Q: What does ωB97M-V//ωB97X-D3(BJ) give for gaseous MgS (name: magnesium monosulfide) (remark: not checked against measurements)?
A: The vertical ionization energy is 7.68 eV, the adiabatic ionization energy is 7.59 eV, the vertical electron affinity is 1.95 eV, the adiabatic electron affinity is 2.01 eV and the anion vertical detachment energy is 2.03 eV.

Task: estimate the r2SCAN+rVV10 result for the etch step (*Si)GeBr3 → *SiBr + GeBr2(g) (GeBr2 leaving) on Si(111), with one H on each top Si atom (1.15 nm² cell).
Answer: length of the new Si-Br bond in the product 2.26 Å

Q: What does LDA on r2SCAN+rVV10 geometries give for a free film of brookite (Pbca) TiO2 (with water at a chemical potential of -1.5 eV from a free molecule's energy at 0 K, from bulk and surface energies alone) (remark: the same calculation in r2SCAN+rVV10 missed its lab check; probably wrong, as the bulk phases come out in the wrong order; rough under about 2 nm)?
A: The thickness above which it is more stable than the rutile (P42/mnm) phase (at that phase's density) is 1.9 nm.

Q: What does HSE06//r2SCAN+rVV10 give for the reaction HF(g) → HF(surface, split or whole) on initially bare monoclinic ZrO2(-111), after adsorbing 0.8 HF per nm² (1.33 nm² cell) (remark: not checked against measurements)?
A: The mean reaction energy (from zero up to this coverage) is -1.78 eV.

Task: estimate the PBE0-D3(BJ)//ωB97X-D3(BJ) result for the gas-phase reaction Hf(CH3)2Cp2 + SiH3NHSiH3 → Hf(N(SiH3)2)(CH3)Cp2 + CH4 (second reactant: a molecular model of an imide bridge; surface modeled: silicon nitride) (remark: not checked against measurements).
Answer: reaction enthalpy at 298 K -122.2 kJ/mol

Q: What does HSE06 (relaxed in HSE06) give for amorphous indium zinc oxide (1:2 In:Zn) with one O replaced by Cl (at an O site originally bonded to Zn at 2.02 Å, In at 2.09 Å, In at 2.13 Å, Zn at 2.22 Å, Fermi level at the conduction band minimum, against ½Cl2 and ½O2) (remark: a learned potential made the glass; not checked against measurements; one site in one model; may include the glass's own relaxation; the ion has left its site, so it's more like an interstitial near a neutral vacancy)?
A: The formation energy (charge -1) is 1.96 eV.

Task: estimate the r2SCAN-D4//ωB97X-D3(BJ) result for the gas-phase ion-pair formation e⁻ + Sr(C5Me5)2 → Sr(C5Me5)⁺ + C5Me5⁻ + e⁻ (remark: not checked against measurements).
Answer: thermochemical threshold energy at 0 K 6.59 eV

Q: What does scalar-relativistic PBE0 give for the rubidium–xenon neutral-atom pair in isolation (lowest electronic state found, relative to the separate atoms) (remark: not checked against measurements)?
A: The interaction energy (1.3 Å apart) is 95.46 eV, the interaction energy (1.4 Å apart) is 69.90 eV, the interaction energy (1.5 Å apart) is 51.93 eV, the interaction energy (1.6 Å apart) is 38.57 eV, the interaction energy (1.8 Å apart) is 21.48 eV and the interaction energy (2 Å apart) is 11.97 eV.